{"compound": "Hf6IrIn2", "space_group": "P-62m", "method": "r2SCAN", "Im ε_inter at ħω = 0.5 eV": 51, "Im ε_inter at ħω = 0.75 eV": 34, "Im ε_inter at ħω = 1 eV": 24, "Im ε_inter at ħω = 1.25 eV": 21, "Im ε_inter at ħω = 1.5 eV": 19, "Im ε_inter at ħω = 2 eV": 17}